| formula | symmetry | system | functional | remark | result |
|---|---|---|---|---|---|
| TiTcPdAl | F-43m | - | mBEEF | doubtful: the average over energy may be far from the value at the Fermi level itself, and can even change the other way | average DOS within approximately ±0.4 eV of the Fermi level 0.199 states/eV per atom |
| Ni<sub>2</sub>Cr<sub>2</sub>WMo | Imm2 | (1,1) superlattice | r²SCAN-L | - | average DOS within approximately ±0.4 eV of the Fermi level 1.143 states/eV per atom |
| ZrVCN | Pmma | - | hybrid DFT (HSE06) | - | average DOS within approximately ±0.4 eV of the Fermi level 0.325 states/eV per atom |
| FeVMnSi | I-4m2 | (3,3) superlattice | rMS-RPBEl | - | average DOS within approximately ±0.4 eV of the Fermi level 0.768 states/eV per atom; spin polarisation near the Fermi level -17.29 %; maximum local spin moment 2.460 μB |
| MoNi3Cu2Pd2 | Pm | 2 + 2 superlattice | DFT-PBEsol | - | average DOS within approximately ±0.4 eV of the Fermi level 0.974 states/eV per atom |
| Rh<sub>3</sub>Ir<sub>3</sub>Pu<sub>2</sub>B<sub>4</sub> | P6/mmm | (1,1) superlattice | WC | - | average DOS within approximately ±0.4 eV of the Fermi level 1.043 states/eV per atom; spin polarisation near the Fermi level 73.60 %; maximum local spin moment 4.873 μB |
| Ni<sub>6</sub>MoNb | P-6m2 | (1,1) superlattice | r²SCAN+rVV10 | - | average DOS within approximately ±0.4 eV of the Fermi level 0.747 states/eV per atom |
| AgAuIn4 | P4/nbm | 1 + 1 superlattice | r²SCAN-L | doubtful | average DOS within approximately ±0.4 eV of the Fermi level 0.353 states/eV per atom |
| InFe<sub>2</sub>S<sub>2</sub> | I4/mmm | - | PBEsol+SOC | - | average DOS within approximately ±0.4 eV of the Fermi level 0.430 states/eV per atom |
| GaAlCr<sub>4</sub> | P4/mmm | (1,1) superlattice | AM05 | - | average DOS within approximately ±0.4 eV of the Fermi level 0.774 states/eV per atom; maximum local spin moment 0.000 μB |
| MoCrB | P4/mbm | (1,1) superlattice | DFT (r2SCAN) | - | average DOS within approximately ±0.4 eV of the Fermi level 0.695 states/eV per atom |
| Co2NiCuAl4 | Pmm2 | - | AM05 | - | average DOS within approximately ±0.4 eV of the Fermi level 0.434 states/eV per atom |